Relaxed structures from a DFT study of a Si vacancy near the interface of Si3N4 on Si(111)

They can include metastable forms and reference structures, such as a clean host or a free molecule. Learned potentials proposed many of the starting structures, and made any amorphous part.

A periodic cell (H25N83Si171, charge -2), relaxed in HSE06:
279
Lattice="11.5491 0 0 0 13.3358 0 -0.9832 0.6514 26.3475" pbc="T T T"
Si 1.596 3.375 0.507
Si 7.415 6.487 0.467
Si 11.117 6.671 0.496
Si 3.595 6.905 0.583
Si 11.217 0.301 0.735
Si 5.266 3.585 0.711
Si 1.764 10.164 0.673
Si 5.677 10.191 0.714
Si 3.482 0.173 0.773
Si 9.302 10.217 0.946
Si 9.332 3.372 1.007
Si 7.477 0.177 1.154
Si 1.615 5.673 1.207
Si 11.294 8.98 1.302
Si 7.454 8.833 1.412
Si 5.426 5.742 1.55
Si 3.669 9.083 1.468
Si 1.561 12.382 1.503
Si 3.469 2.369 1.58
Si 7.247 2.469 1.625
Si 9.289 5.641 1.632
Si 5.455 12.387 1.552
Si 11.309 2.396 1.733
Si 9.418 12.409 1.813
Si 1.614 5.672 3.688
Si 3.603 9.032 3.832
Si 7.41 8.96 3.819
Si 11.28 8.986 3.753
Si 3.524 2.372 3.925
Si 5.47 5.719 3.92
Si 1.599 12.377 3.879
Si 5.455 12.387 3.894
Si 7.349 2.404 3.967
Si 11.272 2.366 4.045
Si 9.265 5.666 3.995
Si 9.395 12.378 4.096
Si 3.511 4.605 4.643
Si 1.654 7.885 4.561
Si 7.391 11.232 4.625
Si 3.541 11.251 4.628
Si 5.452 1.262 4.716
Si 11.257 4.611 4.689
Si 5.485 7.929 4.707
Si 9.346 7.912 4.659
Si 11.296 11.189 4.706
Si 1.638 1.239 4.765
Si 9.295 1.291 4.776
Si 7.319 4.57 4.849
Si 3.509 4.563 7.021
Si 1.651 7.877 6.957
Si 9.303 7.89 7.027
Si 3.555 11.247 6.973
Si 11.275 11.245 7.046
Si 7.376 11.271 7.006
Si 1.653 1.256 7.11
Si 5.456 1.254 7.057
Si 9.294 1.268 7.126
Si 11.196 4.579 7.058
Si 5.466 7.918 7.063
Si 7.24 4.502 7.247
Si 1.656 10.117 7.725
Si 9.306 10.139 7.733
Si -0.289 6.804 7.78
Si 3.553 6.77 7.836
Si 5.465 10.159 7.816
Si 3.581 13.435 7.823
Si 1.58 3.507 7.862
Si 9.264 3.473 7.936
Si 7.355 6.769 7.858
Si -0.293 13.498 7.854
Si 7.363 13.485 7.911
Si 5.246 3.357 8.098
Si 1.71 10.259 10.043
Si 3.754 0.405 10.136
Si -0.274 6.829 10.127
Si 9.318 10.139 10.057
Si 1.842 3.529 10.219
Si 7.261 6.69 10.206
Si 3.616 6.793 10.21
Si 5.486 10.208 10.18
Si -0.233 13.564 10.226
Si 9.327 3.434 10.309
Si 7.442 13.543 10.317
Si 4.223 2.889 10.537
Si -0.237 9.107 10.702
Si 3.544 9.044 10.824
Si 7.395 8.985 10.833
Si 1.803 12.523 10.821
Si 9.305 5.722 10.865
Si 9.385 12.356 10.872
Si 1.652 5.768 10.983
Si -0.187 2.486 11.076
Si 5.37 5.432 11.118
Si 5.487 12.412 11.079
Si 7.33 2.416 11.201
Si 3.817 2.477 12.918
Si -0.261 9.103 12.992
Si 3.494 9.063 13.14
Si 7.406 9.096 13.148
Si 9.363 5.812 13.186
Si 9.405 12.371 13.195
Si 1.714 12.482 13.155
Si 1.795 5.813 13.374
Si -0.227 2.579 13.501
Si 5.609 5.758 13.532
Si 5.421 12.361 13.516
Si 7.563 2.298 13.617
Si 1.807 1.433 13.843
Si 9.378 8.059 13.862
Si -0.168 11.286 13.861
Si 5.452 8.1 13.991
Si 7.463 11.273 13.987
Si 3.69 4.51 14.075
Si 1.544 8.071 14.053
Si -0.232 5.041 14.178
Si 3.417 11.147 14.15
Si 9.594 1.085 14.297
Si 5.397 1.269 14.293
Si 7.643 4.652 14.326
H 7.633 11.068 15.462
N 2.068 1.464 15.575
N 9.691 8.235 15.588
N 5.402 8.729 15.614
N 0.174 11.232 15.606
N 3.556 3.898 15.678
H 7.199 2.131 15.802
N -0.535 5.882 15.809
N 1.053 8.44 15.787
N 3.02 10.477 15.809
H 9.41 9.143 15.943
N 9.901 13.589 15.867
N 4.842 1.26 16.042
N 8.098 4.817 16.036
H 1.717 0.681 16.121
H 6.173 8.412 16.193
Si 3.401 2.254 16.255
Si -0.41 7.622 16.289
Si 1.347 10.117 16.298
H -0.302 3.178 16.625
Si 9.724 5.023 16.62
Si 4.32 9.594 16.615
Si -0.543 12.405 16.649
N 7.218 2.244 16.815
N 10.291 3.409 16.86
Si 8.808 13.37 17.195
Si 7.131 3.938 17.256
Si 4.045 4.384 17.268
N 7.082 13.017 17.277
Si 5.985 1.163 17.352
N 5.647 4.577 17.532
H 3.245 7.653 17.497
H 8.195 7.9 17.532
H 3.546 12.423 17.592
H 2.021 5.448 17.655
N 5.246 10.575 17.686
N 9.715 11.918 17.675
N 0.718 13.049 17.691
N 3.681 8.523 17.786
N 3.27 2.854 17.86
N 2.955 5.516 18.04
N 10.859 8.165 18.039
N 1.008 10.408 18.011
Si 6.641 11.514 18.037
H 0.485 0.62 18.078
N 9.582 5.825 18.146
Si 9.659 2.725 18.282
N 9.412 1.049 18.441
Si 9.293 7.451 18.378
N 7.877 10.369 18.532
N 3.249 12.154 18.523
N 8.195 3.624 18.648
Si 1.581 11.935 18.697
H 10.114 5.401 18.895
N 5.155 1.433 19.004
Si 0.105 9.346 19.027
Si 9.271 11.223 19.137
H 0.155 3.538 19.16
Si 4.482 11.154 19.181
Si 4.451 8.384 19.293
Si 3.78 2.551 19.423
N -0.585 2.908 19.435
N 6.143 8.117 19.374
H 7.349 1.085 19.545
N 5.916 12.065 19.49
Si 3.092 5.574 19.743
Si 7.364 9.255 19.67
Si 8.709 0.674 19.939
H 1.648 1.756 19.917
N 8.49 7.783 19.986
N 10.364 10.157 20.009
N 3.714 7.129 20.142
Si 7.805 4.181 20.176
Si 5.601 13.587 20.16
N 4.077 4.158 20.265
N 6.622 5.418 20.299
N 1.198 9.002 20.349
N 4.143 9.812 20.267
N 8.615 12.334 20.316
N 1.52 11.963 20.436
N 2.457 1.985 20.486
N 1.54 6.104 20.546
Si 6.848 7.018 20.471
Si 2.213 7.688 20.831
H 9.097 7.888 20.804
N 9.293 4.527 20.949
Si 10.382 3.164 21.002
N 9.185 1.82 21.159
N 6.786 3.241 21.233
Si 5.517 4.412 21.219
N 7.216 9.933 21.209
N 4.385 12.959 21.256
Si 1.369 10.487 21.366
N 6.583 0.657 21.564
Si 2.781 12.512 21.605
Si 7.751 11.548 21.702
N 0.336 3.914 21.798
Si 10.224 10.097 21.783
Si 0.671 5.574 21.915
Si 7.623 1.963 21.971
Si 3.775 9.648 22.027
N 6.545 7.354 22.145
Si 2.087 1.963 22.201
N 2.751 10.937 22.329
N 2.73 8.262 22.381
Si 9.438 5.033 22.54
N -0.832 6.201 22.546
Si 6.612 8.978 22.537
N 0.159 10.431 22.52
N 9.129 11.163 22.594
Si 5.5 13.14 22.562
N 9.62 8.695 22.76
N 2.438 13.679 22.757
N 5.197 4.985 22.869
N 6.539 11.89 22.996
H 2.614 5.491 23.111
N 5.088 9.552 23.055
N 0.614 1.92 23.192
N 3.34 2.693 23.25
N 8.065 5.509 23.333
N 1.694 5.886 23.29
N 9.955 3.611 23.418
Si 6.467 6.11 23.391
Si 0.102 3.519 23.497
N 7.819 1.901 23.671
Si 10.481 7.473 23.671
Si 1.974 7.544 23.781
Si 8.909 9.921 23.784
Si 3.303 1.075 24.025
Si 4.402 3.851 24.004
N 4.97 13.906 24.004
N 0.426 8.205 24.138
N 7.292 9.536 24.07
Si 5.951 10.655 24.063
Si 0.186 9.94 24.181
Si 6.362 1.524 24.56
Si 9.128 2.667 24.598
Si 0.595 1.708 24.903
N 5.606 2.98 24.874
N 10.167 10.153 24.906
Si 8.35 5.699 25.018
H 3.895 7.963 24.993
H 2.013 11.184 24.994
N 9.674 6.872 25.15
N 0.633 3.483 25.169
H 6.282 3.651 25.234
N 6.729 6.446 25.157
N 2.953 7.642 25.185
H 4.956 12.243 25.226
H 3.37 5.555 25.327
N 1.116 10.821 25.283
N 2.166 0.984 25.379
N 10.355 1.467 25.356
N 3.881 4.684 25.395
H 10.126 11.059 25.353
N 5.066 11.241 25.376
N 8.535 4.031 25.605
H 7.673 13.333 25.619
N 7.066 0.765 25.869
H 8.134 11.244 25.851

A periodic cell (H25N83Si171, charge -3, net moment 1 μB), relaxed in HSE06:
279
Lattice="11.5491 0 0 0 13.3358 0 -0.9832 0.6514 26.3475" pbc="T T T"
Si 1.601 3.383 0.509
Si 7.419 6.498 0.465
Si 11.126 6.678 0.485
Si 3.599 6.912 0.58
Si 11.22 0.309 0.737
Si 5.27 3.594 0.715
Si 1.768 10.172 0.671
Si 5.68 10.2 0.716
Si 3.487 0.183 0.776
Si 9.308 10.227 0.947
Si 9.335 3.381 1.005
Si 7.48 0.186 1.157
Si 1.62 5.682 1.208
Si 11.301 8.986 1.307
Si 7.46 8.844 1.414
Si 3.673 9.09 1.467
Si 1.566 12.391 1.502
Si 3.474 2.378 1.588
Si 7.251 2.478 1.633
Si 9.303 5.655 1.615
Si 5.432 5.752 1.55
Si 5.459 12.396 1.558
Si 11.312 2.405 1.735
Si 9.421 12.418 1.817
Si 1.633 5.678 3.692
Si 3.614 9.041 3.832
Si 7.422 8.973 3.822
Si 11.296 9 3.754
Si 3.536 2.387 3.936
Si 5.484 5.73 3.921
Si 1.61 12.392 3.878
Si 5.463 12.407 3.904
Si 7.351 2.423 3.978
Si 11.277 2.377 4.048
Si 9.289 5.684 3.974
Si 9.401 12.392 4.1
Si 1.668 7.892 4.564
Si 7.397 11.245 4.629
Si 3.55 11.261 4.626
Si 3.527 4.617 4.666
Si 11.271 4.624 4.689
Si 5.498 7.94 4.707
Si 9.364 7.927 4.654
Si 11.307 11.205 4.704
Si 1.646 1.253 4.767
Si 5.457 1.279 4.751
Si 9.298 1.306 4.781
Si 7.354 4.603 4.832
Si 3.562 4.562 7.048
Si 1.674 7.883 6.963
Si 9.325 7.907 7.022
Si -0.264 11.262 7.044
Si 3.561 11.261 6.972
Si 7.381 11.29 7.01
Si 1.656 1.268 7.113
Si 5.458 1.325 7.1
Si 9.289 1.286 7.134
Si 11.213 4.584 7.061
Si 5.485 7.929 7.063
Si 7.252 4.532 7.208
Si 1.661 10.126 7.727
Si 9.319 10.158 7.724
Si -0.269 6.81 7.779
Si 3.578 6.775 7.844
Si 5.472 10.168 7.814
Si 3.588 13.45 7.818
Si 1.604 3.516 7.864
Si 9.26 3.498 7.928
Si 7.385 6.792 7.852
Si 7.351 13.505 7.914
Si 11.254 13.514 7.854
Si 5.313 3.433 8.188
Si 1.69 10.213 10.05
Si 9.351 10.179 10.048
Si -0.233 6.793 10.129
Si 1.776 3.474 10.233
Si 3.701 6.762 10.22
Si 7.323 6.793 10.206
Si 5.486 10.195 10.181
Si -0.263 13.581 10.228
Si 3.655 13.584 10.151
Si 9.253 3.442 10.309
Si 7.407 13.562 10.321
Si 4.013 2.574 10.572
Si -0.245 9.069 10.698
Si 3.542 9.015 10.816
Si 7.44 9.049 10.821
Si 1.715 12.448 10.842
Si 9.319 5.732 10.855
Si 9.364 12.381 10.865
Si 5.54 5.46 11.049
Si 1.715 5.736 10.974
Si -0.261 2.498 11.075
Si 5.47 12.386 11.082
Si 7.22 2.454 11.181
Si 3.743 2.417 12.949
Si -0.265 9.089 12.99
Si 3.495 9.046 13.133
Si 7.404 9.089 13.139
Si 9.362 5.803 13.177
Si 9.39 12.365 13.19
Si 1.69 12.471 13.177
Si 1.802 5.793 13.37
Si -0.26 2.567 13.503
Si 5.625 5.761 13.485
Si 5.409 12.343 13.518
Si 7.528 2.297 13.599
Si 1.765 1.419 13.893
Si 9.372 8.047 13.858
Si -0.186 11.271 13.864
Si 3.707 4.492 14.048
Si 1.544 8.056 14.047
Si 5.452 8.082 13.988
Si 7.455 11.26 13.992
Si 3.403 11.13 14.143
Si -0.235 5.03 14.168
Si 9.559 1.08 14.291
Si 5.371 1.251 14.289
Si 7.631 4.65 14.316
H 7.63 11.072 15.469
N 2.022 1.476 15.625
N 9.684 8.224 15.589
N 5.407 8.752 15.603
N 0.154 11.216 15.615
N 3.576 3.891 15.665
H 7.191 2.13 15.796
N -0.535 5.875 15.806
N 1.049 8.43 15.787
N 3.008 10.471 15.809
H 9.412 9.138 15.936
N 9.886 13.584 15.866
N 4.819 1.243 16.046
N 8.095 4.81 16.031
H 1.637 0.737 16.209
H 6.192 8.458 16.176
Si 3.387 2.252 16.254
Si -0.414 7.612 16.282
Si 1.338 10.106 16.295
H -0.312 3.163 16.607
Si 9.719 5.019 16.611
Si 4.315 9.595 16.605
Si -0.561 12.398 16.645
N 7.201 2.241 16.811
N 10.291 3.408 16.866
Si 8.796 13.37 17.192
Si 5.97 1.16 17.345
Si 7.128 3.936 17.25
Si 4.052 4.384 17.255
N 7.071 13.017 17.279
N 5.65 4.581 17.543
H 3.247 7.649 17.489
H 8.183 7.899 17.531
H 2.026 5.447 17.643
H 3.535 12.427 17.586
N 5.237 10.576 17.684
N 9.7 11.917 17.677
N 0.693 13.045 17.701
N 3.682 8.519 17.778
N 3.27 2.863 17.859
N 2.959 5.519 18.029
N 10.853 8.162 18.039
N 1.007 10.4 18.014
Si 6.632 11.514 18.034
H 0.419 0.59 18.12
N 9.574 5.823 18.139
Si 9.658 2.724 18.282
N 9.406 1.048 18.44
Si 9.286 7.449 18.37
N 7.867 10.369 18.532
N 3.239 12.156 18.518
N 8.193 3.619 18.646
Si 1.571 11.93 18.694
H 10.13 5.411 18.877
N 5.147 1.434 19.005
Si 0.098 9.343 19.024
Si 9.261 11.223 19.136
H 0.155 3.526 19.162
Si 4.473 11.155 19.175
Si 4.447 8.385 19.286
Si 3.778 2.556 19.419
N -0.587 2.9 19.44
N 6.139 8.117 19.375
H 7.342 1.087 19.545
N 5.907 12.065 19.489
Si 3.093 5.575 19.733
Si 7.36 9.255 19.669
Si 8.702 0.674 19.937
H 1.645 1.762 19.916
N 8.486 7.783 19.983
N 10.358 10.159 20.007
N 3.711 7.13 20.136
Si 7.803 4.18 20.172
Si 5.594 13.588 20.158
N 4.075 4.161 20.265
N 6.622 5.419 20.3
N 4.136 9.813 20.261
N 8.607 12.334 20.315
N 1.19 9 20.35
N 1.516 11.963 20.435
N 2.455 1.987 20.485
N 1.539 6.104 20.539
Si 6.847 7.019 20.469
Si 2.211 7.688 20.825
H 9.095 7.888 20.798
N 9.29 4.525 20.947
Si 10.378 3.162 21.006
N 9.18 1.818 21.159
N 6.783 3.242 21.231
Si 5.515 4.414 21.217
N 7.212 9.934 21.208
N 4.38 12.961 21.256
Si 1.366 10.486 21.363
N 6.577 0.659 21.563
Si 2.776 12.513 21.604
Si 7.747 11.548 21.7
N 0.336 3.916 21.796
Si 10.22 10.101 21.78
Si 0.671 5.575 21.908
Si 7.619 1.963 21.97
Si 3.772 9.649 22.022
N 6.543 7.356 22.143
Si 2.087 1.965 22.2
N 2.748 10.937 22.327
N 2.732 8.261 22.374
Si 9.437 5.035 22.536
N -0.832 6.204 22.536
Si 6.609 8.979 22.536
N 0.155 10.437 22.517
N 9.125 11.165 22.592
Si 5.495 13.142 22.561
N 9.618 8.698 22.753
N 2.436 13.68 22.757
N 5.197 4.987 22.867
N 6.535 11.892 22.993
H 2.612 5.492 23.107
N 5.085 9.554 23.052
N 0.615 1.924 23.192
N 3.341 2.695 23.248
N 8.066 5.512 23.331
N 1.693 5.889 23.283
N 9.955 3.611 23.412
Si 6.468 6.112 23.391
Si 0.102 3.523 23.497
N 7.818 1.901 23.669
Si 10.482 7.477 23.661
Si 1.976 7.547 23.776
Si 8.907 9.922 23.781
Si 3.302 1.079 24.025
Si 4.402 3.854 24.004
N 4.968 13.909 24.003
N 0.428 8.209 24.127
N 7.29 9.538 24.067
Si 5.948 10.657 24.062
Si 0.186 9.944 24.177
Si 6.362 1.525 24.56
Si 9.128 2.671 24.596
Si 0.595 1.715 24.905
N 5.606 2.981 24.87
N 10.166 10.15 24.9
Si 8.353 5.705 25.02
H 3.896 7.967 24.985
H 2.015 11.183 24.988
N 9.68 6.878 25.137
N 0.634 3.49 25.167
H 6.278 3.65 25.239
N 6.73 6.453 25.152
N 2.954 7.647 25.179
H 4.96 12.248 25.225
H 3.376 5.561 25.326
N 1.116 10.825 25.278
N 2.168 0.992 25.38
N 10.356 1.472 25.353
N 3.884 4.688 25.394
H 10.122 11.047 25.363
N 5.065 11.245 25.374
N 8.537 4.034 25.6
H 7.674 13.337 25.622
N 7.064 0.767 25.868
H 8.144 11.253 25.85
